Computed values

## ZrPt2S2Se4 (space group No. 156)
r2SCAN+D3(BJ) results
mean density of states in a window of roughly ±0.4 eV centred on EF: 0.129 states/eV per atom

## CaHf4S8 (calcium hafnium sulfide) (space group No. 166)
r2SCAN+rVV10 results
mean density of states in a window of roughly ±0.4 eV centred on EF: 0.308 states/eV per atom

## intermetallic HfZrInAl (space group No. 99)
HSE06 results
mean density of states in a window of roughly ±0.4 eV centred on EF: 0.532 states/eV per atom

## intermetallic Ti4ZnGa11 (space group No. 99), Nb_Ti center (site 3 of 4), with 12.5% niobium
HISS results
mean density of states in a window of roughly ±0.4 eV centred on EF: 0.214 states/eV per atom

## VPt3S8 (vanadium platinum sulfide) (space group No. 164), Rh_Pt center (site 1 of 2), 1/9 substitution
HSE06+D3(BJ) results
mean density of states in a window of roughly ±0.4 eV centred on EF: 0.167 states/eV per atom
spin polarization around the Fermi energy: 43.58 %
net spin magnetic moment per cell: 3.088 μB
maximum local spin moment: 1.197 μB

## LaCoSb2 (lanthanum cobalt antimonide) (space group No. 129), V_Sb (q = 0) center (8-fold site), 32-atom host supercell
r²SCAN results
mean density of states in a window of roughly ±0.4 eV centred on EF: 0.548 states/eV per atom
spin polarization around the Fermi energy: -23.82 %
net spin magnetic moment per cell: 10.32 μB
maximum local spin moment: 1.386 μB

## La2Pd3Ge5 (space group C2/c), neutral Ge vacancy (site 1 of 3), 40-atom cell
HSEsol results
mean density of states in a window of roughly ±0.4 eV centred on EF: 0.278 states/eV per atom

## NbSe2 (niobium selenide) (space group No. 194), Ca_Nb center (site 2 of 2), 1/12 substitution
r²SCAN results
mean density of states in a window of roughly ±0.4 eV centred on EF: 0.543 states/eV per atom

## kingstonite (Rh3S4), V_S (q = 0) center (site 1 of 4), 42-atom host supercell
vdW-DF-C09 results
mean density of states in a window of roughly ±0.4 eV centred on EF: 0.321 states/eV per atom

## rock-salt HfN (space group No. 225), Mn_Hf center, with 3.7% manganese
r²SCAN results
remark: doubtful: the run may have ended in a false, metastable or unconverged electronic or spin state
mean density of states in a window of roughly ±0.4 eV centred on EF: 0.276 states/eV per atom
net spin magnetic moment per cell: 0.001 μB
maximum local spin moment: 0.001 μB

## intermetallic ScZrRuFe (space group No. 216), Ta_Zr center, 1/8 substitution
PBEsol results
remark: doubtful
mean density of states in a window of roughly ±0.4 eV centred on EF: 0.818 states/eV per atom

## Pt2Te (platinum telluride) (space group No. 12)
HSE06 results
mean density of states in a window of roughly ±0.4 eV centred on EF: 0.370 states/eV per atom

## K3Ta2PbO9 (space group P-3m1), Rb atom occupying a K lattice site (site 1 of 2), site fraction 1/6
r2SCAN+SOC results
mean density of states in a window of roughly ±0.4 eV centred on EF: 0.468 states/eV per atom

## MgNbPd6 (space group P4/mmm), neutral Pd vacancy (next to 4 Mg and 8 Pd), 32-atom cell
r2SCAN+SOC results
mean density of states in a window of roughly ±0.4 eV centred on EF: 0.432 states/eV per atom

## Ti4CrCN4 (space group No. 12)
r²SCAN results
remark: not the ground state; doubtful: the average over energy may be far from the value at the Fermi level itself, and can even change the other way
mean density of states in a window of roughly ±0.4 eV centred on EF: 0.362 states/eV per atom

## YMn2Al2C (yttrium manganese aluminum carbide) (space group No. 123)
LDA results
mean density of states in a window of roughly ±0.4 eV centred on EF: 0.598 states/eV per atom
spin polarization around the Fermi energy: -10.98 %
maximum local spin moment: 1.047 μB

## MgNb3O8 (magnesium niobium oxide) (space group No. 8), Cl_O center (site 2 of 8), with 12.5% chlorine
vdW-DF-C09 results
mean density of states in a window of roughly ±0.4 eV centred on EF: 0.365 states/eV per atom

## W2GaSi3 (space group P4mm)
PBEsol results
mean density of states in a window of roughly ±0.4 eV centred on EF: 0.316 states/eV per atom

## intermetallic RhCu3Al6 (space group No. 156), Sn_Al center (site 1 of 6), 1/18 substitution
LDA results
mean density of states in a window of roughly ±0.4 eV centred on EF: 0.224 states/eV per atom

## intermetallic SrPt4In (space group No. 216), Al_In center, 1/4 substitution
PBEsol results
mean density of states in a window of roughly ±0.4 eV centred on EF: 0.448 states/eV per atom

## RhCu2Al4 (space group Cmmm)
r2SCAN+D3(BJ)-ATM results
mean density of states in a window of roughly ±0.4 eV centred on EF: 0.220 states/eV per atom

## TaTe2 (tantalum telluride) (space group No. 8)
r2SCAN+D3(BJ) results
mean density of states in a window of roughly ±0.4 eV centred on EF: 0.590 states/eV per atom

## intermetallic Pt2Ni2Cu5Al (space group No. 5)
r²SCAN results
mean density of states in a window of roughly ±0.4 eV centred on EF: 0.512 states/eV per atom

## YbCuSb (ytterbium copper antimonide) (space group No. 36)
BEEF-vdW results
mean density of states in a window of roughly ±0.4 eV centred on EF: 0.080 states/eV per atom

## intermetallic Ru2FeAl (space group No. 166)
LDA results
mean density of states in a window of roughly ±0.4 eV centred on EF: 0.917 states/eV per atom
maximum local spin moment: 2.543 μB

## intermetallic Ru7Rh2Pt (space group No. 187), Ag_Ru center (site 3 of 4), with 14.3% silver
HSE06 results
mean density of states in a window of roughly ±0.4 eV centred on EF: 0.738 states/eV per atom

## intermetallic Mn2Pd3Au6 (space group No. 12)
optB86b-vdW results
mean density of states in a window of roughly ±0.4 eV centred on EF: 0.397 states/eV per atom
spin polarization around the Fermi energy: -24.88 %
maximum local spin moment: 3.884 μB

## WTiV2O8 (tungsten titanium vanadium oxide) (space group No. 65)
optB86b-vdW results
mean density of states in a window of roughly ±0.4 eV centred on EF: 0.482 states/eV per atom
spin polarization around the Fermi energy: 71.36 %
maximum local spin moment: 1.539 μB

## intermetallic Ba2Pt3AuGa4 (space group No. 115), Ir_Pt center (4-fold site), 1/12 substitution
rev-vdW-DF2 results
mean density of states in a window of roughly ±0.4 eV centred on EF: 0.549 states/eV per atom

## modified-fluorite RuO2, N_O center, 1/32 substitution
r2SCAN+rVV10 results
mean density of states in a window of roughly ±0.4 eV centred on EF: 0.529 states/eV per atom

## HfZrSe3Te (space group No. 164), P_Se center (site 1 of 3), 1/18 substitution
HSE06+D3(BJ) results
mean density of states in a window of roughly ±0.4 eV centred on EF: 0.123 states/eV per atom

## HfTaSSe3 (space group No. 156), S_i (q = 0) center, 24-atom host supercell
LDA results
remark: doubtful: the average over energy may be far from the value at the Fermi level itself, and can even change the other way
mean density of states in a window of roughly ±0.4 eV centred on EF: 0.304 states/eV per atom